Compound, Space group, Theory, Result
LaYAsS, R3m, r2SCAN+rVV10, nearest neighbours (Y–S) 2.85 Å; nearest neighbours (Y–As) 2.87 Å; nearest neighbours (La–S) 2.99 Å
Mn3Fe3Te2O16, P1, r2SCAN+U, nearest neighbours (Mn–O) 1.84 Å; nearest neighbours (Te–O) 1.89 Å; nearest neighbours (Fe–O) 1.94 Å
TlCm5Se8, I-4, r2SCAN+rVV10, nearest neighbours (Cm–Se) 2.90 Å; nearest neighbours (Tl–Se) 3.11 Å
Pr4Y11S22, C2/m, r²SCAN, nearest neighbours (Y–S) 2.66 Å; nearest neighbours (Pr–S) 2.92 Å
K6MoP4, P63mc, r2SCAN+rVV10, nearest neighbours (Mo–P) 2.30 Å; nearest neighbours (K–P) 3.22 Å
Y2FeGa, P4/mmm, r²SCAN, nearest neighbours (Y–Fe) 3.03 Å; nearest neighbours (Y–Ga) 3.09 Å
CaGdCuSe2S, Cmcm, r²SCAN, nearest neighbours (Cu–S) 2.38 Å; nearest neighbours (Cu–Se) 2.45 Å; nearest neighbours (Gd–S) 2.81 Å; nearest neighbours (Ca–S) 2.90 Å
Hf2ZrNi2Pd2P4, Pm, r²SCAN, nearest neighbours (Ni–P) 2.27 Å; nearest neighbours (Pd–P) 2.40 Å; nearest neighbours (Hf–P) 2.51 Å; nearest neighbours (Zr–P) 2.65 Å
SrEuGeSe4, Ama2, r2SCAN+rVV10, nearest neighbours (Ge–Se) 2.37 Å; nearest neighbours (Eu–Se) 2.94 Å; nearest neighbours (Sr–Se) 3.03 Å
CeZnTl, P63/mmc, r²SCAN, nearest neighbours (Zn–Tl) 2.75 Å; nearest neighbours (Ce–Zn) 3.35 Å
V3MnRu4, Pmmm, r²SCAN, nearest neighbours (V–Ru) 2.50 Å; nearest neighbours (Mn–Ru) 2.60 Å
HgMnGa4S8, P-4, r²SCAN, nearest neighbours (Ga–S) 2.28 Å; nearest neighbours (Mn–S) 2.44 Å; nearest neighbours (Hg–S) 2.55 Å
ZrVNi, Amm2, r²SCAN, nearest neighbours (V–Ni) 2.40 Å; nearest neighbours (V–V) 2.43 Å; nearest neighbours (Zr–Ni) 2.80 Å
Zr12AuAl3, P4/mmm, r²SCAN, nearest neighbours (Zr–Al) 3.06 Å; nearest neighbours (Zr–Zr) 3.07 Å; nearest neighbours (Zr–Au) 3.09 Å
Rb2AgCuCl4, Fddd, r2SCAN+rVV10, nearest neighbours (Cu–Cl) 2.39 Å; nearest neighbours (Ag–Cl) 2.54 Å; nearest neighbours (Rb–Cl) 3.21 Å
CaNiGeSi, Cmcm, r²SCAN, nearest neighbours (Ni–Si) 2.30 Å; nearest neighbours (Ni–Ge) 2.36 Å; nearest neighbours (Ca–Ge) 3.06 Å